{"formula": "ordered Hf0.5Zr0.5O2", "sg": "Pc", "case": "Pt_{Hf}, net spin moment: 0 μB for charge -2, 1 μB for charge -3, metastable defect configuration for charge -3", "xc": "HSE06", "remark": "one charge is never the lowest (negative U); such energies were too low in their lab check", "vertical defect-to-conduction-band transition energy, initial charge -3 [eV]": 2.30}
{"formula": "gaseous SbFCl2⁺", "case": "doublet, cation of: dichlorofluoroantimony", "xc": "ωB97X-D3(BJ)", "zero-point energy correction [eV]": 0.123}
{"formula": "cubic rocksalt (B1) AlN with 8.33% lanthanum substitution on the cation sublattice", "case": "zero stress, one Al44La4N48 special quasirandom structure (SQS)", "xc": "PBEsol", "remark": "the same calculation in r2SCAN+rVV10 missed its lab check", "energy relative to the wurtzite phase [meV per formula unit]": 334.2}
{"formula": "ALD surface step MoCl5* + B* → MoCl4* + BCl* on Mo(110) with 23.2 nm⁻² of preadsorbed B", "case": "1.12 nm² surface supercell", "xc": "rev-vdW-DF2", "remark": "this method puts whole depositions too far uphill; an adsorbed state may be short-lived", "surface reaction energy ΔE, each adsorbate in its own cell [eV]": -3.08}
{"formula": "defect complex V_O + 2 F near the heterointerface of an amorphous Al2O3 film on amorphous InGaZnO4", "case": "in the amorphous Al2O3, 0.6 Å away from interface 1", "xc": "HSE06", "remark": "one site in one model; includes a wider rearrangement of the stack; not checked against measurements", "total detachment energy of 2 F to free atoms at unchanged charge state 0 [eV]": 11.99}
{"formula": "amorphous SiO2 with a surface OH density of 4.1 nm⁻²", "case": "etch step (*O)3Si(OH) + H2O(g) + H2O(g) → (*O)2Si(OH)2 + *OH + H2O(g) (H2O breaking the Si-O back bond, with a second H2O as the proton's relay), at the Si atom initially coordinated to four O atoms at 1.60, 1.63, 1.64 and 1.64 Å, breaking the 1.64 Å bond, 1.45 nm² supercell", "xc": "RPBE//r2SCAN+rVV10", "remark": "not checked against measurements; a better way to the gas may need less; one patch of a glass that a learned potential made; one site of one small amorphous model; the surface is metastable, as it has a lower form", "energy required to desorb the volatile reaction product [eV]": 0.18}
{"formula": "beta-silicon nitride", "sg": "P6_3/m", "case": "Ge_{Si}-B_{Si} complex, charge -1, atom: Ge with 4 N at 1.81 to 1.86 Å, part of the defect", "xc": "r2SCAN", "ground-state q_Bader(Ge) [e]": 2.17}
{"formula": "the reaction CHC* → CH* + C* on Ni/Si-terminated NiSi(111)", "xc": "harmonic transition-state theory on rev-vdW-DF2", "remark": "this method missed its lab check on barriers; the saddle has no imaginary mode on a rigid slab; the surface itself rearranges; the barrier may be too low, as DFT didn't follow the whole path", "log₁₀ of the forward rate constant k_f (s⁻¹) at 200 °C": -3.4, "log₁₀ of the forward rate constant k_f (s⁻¹) at 300 °C": -0.5, "log₁₀ of the forward rate constant k_f (s⁻¹) at 400 °C": 1.5}
{"formula": "Ti(CH3)Cl3 adsorbed on N/Ti-terminated TiN(100)", "xc": "optB88-vdW//rev-vdW-DF2", "remark": "the same calculation in rev-vdW-DF2 missed its lab check on binding energies", "ΔG of adsorption at 200 °C and a pressure of 10 Pa, harmonic adsorbate model [eV]": -2.08, "ΔG of adsorption at 300 °C and a pressure of 10 Pa, harmonic adsorbate model [eV]": -1.77, "ΔG of adsorption at 400 °C and a pressure of 10 Pa, harmonic adsorbate model [eV]": -1.48}
{"formula": "hydroxyl-covered (0001) face of alpha-Al2O3 with 15.3 bridged OH groups/nm²", "case": "band of the antisymmetric deformation of CH3 bonded to C (mixed with the antisymmetric deformation of CH3 bonded to O; 4 modes per cell) at the reacting site after the step O-H* + Hf(MeCp)2Me(OMe) → O-Hf(MeCp)2(OMe)* + CH4, 1.4 nm² supercell", "xc": "PBEsol", "remark": "not checked against measurements; the product may have lower forms; rough, from few k-points", "in-plane infrared intensity I_x + I_y per cell [km/mol]": 24}
{"formula": "VSi2", "sg": "P6222", "case": "free-standing 0.42 nm thick (0001) film, 2 atomic layers, 300 K, current along [10-10]", "xc": "r2SCAN", "remark": "not checked against measurements; magnetic here, unlike the bulk, perhaps spuriously", "ballistic conductance per unit width for a Fermi level shift of -0.2 eV [G₀/nm]": 0.655, "ballistic conductance per unit width for a Fermi level shift of -0.1 eV [G₀/nm]": 0.760, "ballistic conductance per unit width for a Fermi level shift of +0.1 eV [G₀/nm]": 1.46, "ballistic conductance per unit width for a Fermi level shift of +0.2 eV [G₀/nm]": 2.19}
{"formula": "gas-phase dissociation acac⁻ → CH3C(O)CHCO⁻ + CH3", "case": "parent molecule: the neutral radical of the acetylacetonato ligand", "xc": "ωB97M-V//ωB97X-D3(BJ)", "remark": "not checked against measurements", "ΔE_diss(0 K) [eV]": 3.25}
{"formula": "SrZn11", "sg": "I4_1/amd", "case": "at the r2SCAN equilibrium geometry", "xc": "HSE06", "ballistic-limit conductance per cross-sectional area, current crossing the (001) plane [×10¹⁵ S/m²]": 0.271, "ballistic-limit conductance per cross-sectional area, current crossing the (100) plane [×10¹⁵ S/m²]": 0.314, "ballistic-limit conductance per cross-sectional area, current crossing the (110) plane [×10¹⁵ S/m²]": 0.307, "ballistic-limit conductance per cross-sectional area, current crossing the (101) plane [×10¹⁵ S/m²]": 0.298, "ballistic-limit conductance per cross-sectional area, current crossing the (111) plane [×10¹⁵ S/m²]": 0.307}
{"formula": "a bilayer of α-In2Se3 (fourfold side down) on α-In2Se3 (fourfold side up) in AcBbA BcCaB stacking", "case": "at -1% biaxial strain, sites lettered from the bottom, anions in capitals", "xc": "LDA", "remark": "not checked against measurements; a layer's own planes slip at some shifts, so it may keep its form only by symmetry", "distance from the top atomic plane of the lower layer to the bottom atomic plane of the upper layer [angstrom]": 2.911, "electrostatic potential offset between vacuum plateaus (top minus bottom) [mV]": -17.8, "frequency of the shearing vibration between rigid layers [1/cm]": 12.6, "layer-breathing mode (LBM) frequency for rigid layers [1/cm]": 22.3, "change in average atomic-site electrostatic potential from the bottom layer to the top layer [mV]": -19.3}
{"formula": "initially clean amorphous InGaZnO4 with 3.4 O atoms per nm² each replaced by 2 Br", "case": "reaction O(surface) + Br2(g) → 2 Br(surface) + 1/2 O2(g), surface unit cell of 1.16 nm²", "xc": "RPBE//r2SCAN+rVV10", "remark": "not checked against measurements; a rebuilt layer, which a real surface needn't reach; one patch of a glass that a learned potential made", "mean energy change of the reaction on going from zero to this coverage [eV]": -0.36}
{"formula": "gaseous GeH(GeH3)", "case": "name: (germyl)hydridogermanium", "xc": "B2GP-PLYP-D3(BJ)//ωB97X-D3(BJ)", "vertical ionization energy [eV]": 8.69}
{"formula": "gas-phase reaction Zn(NEt2)2 + H2S → Zn(NEt2)(SH) + HNEt2", "xc": "PBE0-D3(BJ)", "imaginary frequency of the transition state (absolute value) [1/cm]": 126, "S-H distance of the breaking bond at the TS [angstrom]": 1.434, "Zn-N distance of the breaking bond at the TS [angstrom]": 1.880, "d(N-H) of the forming bond in the transition state [angstrom]": 1.726, "d(Zn-S) of the forming bond in the transition state [angstrom]": 2.840}
{"formula": "the aqueous cleavage of the Si-Si bond of SiH(GeH3)(SiH3)-SiH3 (a cluster model of SiGe) by HF", "case": "3 further explicit waters, etchant at 1 mol/L, associative path", "xc": "LC-ωPBE-D3(BJ)/SMD//B3LYP-D4", "remark": "this method missed its lab check", "free energy of activation ΔG_act (25 °C, max. rise from reactants or any prior minimum) [kJ mol⁻¹]": 134.1, "log10 k (Eyring, per bond, k in s⁻¹, 25 °C, 1 M etchant)": -10.7}
{"formula": "O2 adsorbed on Ru(0001) precovered with 1.9 chd per nm²", "case": "1.59 nm² cell, chd: 1,3-cyclohexadiene", "xc": "optB88-vdW//rev-vdW-DF2", "remark": "the same calculation in rev-vdW-DF2 missed its lab check on clean surfaces; an adsorbed state may be short-lived; only a state on top of the layer, and a chemisorbed one may have been missed", "E_ads (negative if bound) [eV]": -0.38}
{"formula": "MeCpH adsorbed on Pt(111)", "case": "MeCpH: 1-methylcyclopentadiene", "xc": "detailed balance with unit sticking on optB88-vdW//rev-vdW-DF2", "remark": "the same calculation in rev-vdW-DF2 missed its lab check on binding energies", "log10(k_d/s⁻¹) for desorption at 200 °C": -4.9, "log10(k_d/s⁻¹) for desorption at 300 °C": -0.7, "log10(k_d/s⁻¹) for desorption at 400 °C": 2.2}
{"formula": "amorphous HfO2 with 6.7 OH per nm²", "case": "reaction [C6H6N]* + MoO2Cl2 → Cl* + [C6H6N]MoO2Cl at a full inhibitor layer of aniline (bound by aniline + OH* → C6H6N* + H2O; 4.2 per nm²), 1.19 nm² cell", "xc": "r2SCAN+rVV10", "remark": "not checked against measurements; one patch of a glass that a learned potential made", "overall energy change of reaction from isolated reactants to isolated products [eV]": -0.16}
{"formula": "interstitial H in a stack of monoclinic ZrO2(010) between TiN(001) electrodes with 5.5 extra O per nm²", "case": "separation of 2.0 Å from the electrode's top atomic plane facing interface 1, areal concentration 9.2×10¹³ cm⁻²", "xc": "LAK", "remark": "one site in one model; not checked against measurements", "E_f(E_F,electrode) relative to molecular H2 [eV]": 0.19}
{"formula": "an O vacancy near the interface of amorphous HfO2 on amorphous InGaZnO4", "case": "3.1 Å into the amorphous HfO2 from interface 1, at a site bonded to 3 Hf", "xc": "TASK", "remark": "one site in one model; shallow levels aren't counted; a nearby site is lower; a lower state of another sort isn't counted; a lower structure may be missing", "stable charge state across the a-InGaZnO4 band gap [e]": 2}
{"formula": "an isolated pair of neutral Sb and Au atoms", "case": "lowest electronic state found, classical scattering by the repulsive part of the potential, by centre-of-mass energy", "xc": "scalar-relativistic MP2", "remark": "not checked against measurements", "momentum-transfer cross section at 100 eV [Å²]": 5.76, "momentum-transfer cross section at 300 eV [Å²]": 3.86}
{"formula": "the reaction TaI3* → TaI2* + I* on N-terminated ε-TaN(10-11)", "xc": "r2SCAN+rVV10//rev-vdW-DF2", "remark": "this method puts whole depositions too far uphill", "surface reaction energy ΔE, each adsorbate in its own cell [eV]": -0.17}
{"formula": "amorphous In-Ga-Zn oxide (In:Ga:Zn = 1:1:2)", "case": "In atom (bonded to 5 O; 3.06 Å from the defect) at interstitial H (charge +1; as a hydroxyl; nearest metals Ga at 2.3 Å, Zn at 2.4 Å, Zn at 2.5 Å, Zn at 2.6 Å and In at 3.1 Å)", "xc": "LAK on r2SCAN geometries", "remark": "such values missed their lab check, which had only other elements; a learned potential made the glass", "indium-115 quadrupolar coupling C_Q [MHz]": -203}
{"formula": "gaseous NH2Br", "case": "name: bromoamine", "xc": "ωB97X-D3(BJ)", "central atom–ligand distance d(N–H) [angstrom]": 1.016, "N–Br distance [angstrom]": 1.880, "bromine–nitrogen–hydrogen angle [°]": 104, "∠H–N–H [°]": 106}
{"formula": "V atom substituting for Mo in a free-standing 2H-MoS2 monolayer at +2% biaxial strain", "xc": "r2SCAN+rVV10", "remark": "not checked against measurements", "neutral formation energy from bcc V and bcc Mo [eV]": 0.09}
{"formula": "diamond (carbon)", "case": "Hf_{C}, overall spin moment 1 μB when the defect charge is +1, 0 μB when it is 0", "xc": "DD-r2SCAN", "remark": "from an extrapolated curve; such barriers missed their lab check, and real ones can be far lower", "classical thermal barrier for hole capture from the 1D configuration-coordinate model, starting charge state 0 [eV]": 0.12}
{"formula": "gas-phase ion-pair formation e⁻ + Ga(OEt)3 → Ga(OEt)2⁻ + OEt⁺ (rearranged) + e⁻", "xc": "B2GP-PLYP-D3(BJ)//ωB97X-D3(BJ)", "remark": "not checked against measurements", "minimum energy thermochemically required for the reaction at 0 K [eV]": 7.91}
{"formula": "bare W(110) slab", "case": "(cyclopentadienyl)tris(dimethylamido)hafnium adsorbed on a full inhibitor layer of butanal (bound by butanal → C4H7O* + ½ H2; 4.0 per nm²), 1.48 nm² surface unit cell", "xc": "optB88-vdW//r2SCAN+rVV10", "remark": "not checked against measurements", "adsorption energy for molecular (undissociated) adsorption, negative if favourable [eV]": -0.85}
{"formula": "attack of two HF molecules in water that cleaves the Si–O bond of Si(OH)3-OSiH3 (a molecular model of SiO2)", "case": "3 additional explicit water molecules, 1 M preassociated etchant, associative pathway", "xc": "PBE0-D3(BJ)/SMD//B3LYP-D4", "remark": "this method missed its lab check; in ωB97M-V/SMD it lies below a neighboring minimum, so is no barrier from that side", "ΔG‡ for Si-O bond cleavage via TS3 measured from the separated reactants at 25 °C [kJ mol⁻¹]": 44.9}